Computed values

## near-interfacial silicon vacancy in a SiO2/Si0.75Ge0.25 heterostructure ((110) orientation, Si0.75Ge0.25 strained in plane to match silicon), z = 2.6 Å into Si0.75Ge0.25 from interface 2, NN: 2 Ge + 2 Si, E_F = Si0.75Ge0.25 VBM, against Si
HISS results
remark: one site in one model; includes a wider rearrangement of the stack; not checked against measurements
E_f (q = 0): 3.98 eV

## AlH(CH3) on Al/Sc-terminated Al3Sc(111) with preadsorbed Cp (3.0 nm⁻²), 2.03 nm² surface supercell
r²SCAN+rVV10//rev-vdW-DF2 results
remark: the same calculation in rev-vdW-DF2 missed its lab check on clean surfaces; the surface itself rearranges; may include a further rebuilding of the surface
formation energy using bulk aluminum and the gas-phase CH4 molecule as references: -0.16 eV